DFT results

Calculations on a (0001)-oriented surface of β-Ge3N4 (7.8-Å-thick slab) with PBE0@PBE yield an E_vac − E_VBM of 7.2 eV.